DFT results

Calculations on the reaction O-H* + Ge(OEt)4 → O-Ge(OEt)3* + EtOH (first ligand exchange) on hydroxylated α-Al2O3(0001), with 15.3 bridging OH per nm² (lateral cell size 1.37 nm²) with r2SCAN+rVV10 yield a zero-point correction to the activation barrier (from the adsorbed state) of -0.11 eV, a zero-point correction to the transition-state energy (relative to the separated reactants) of -0.13 eV, a zero-point correction to the adsorption energy before reaction of -0.02 eV and a zero-point correction to the reaction energy (from the separated reactants to the separated products) of -0.02 eV.